DFT results

Formula, Symmetry, Functional, Calculated minimum direct band gap [eV]
TlSbF6, "R-3, no. 148", HSE06, 5.68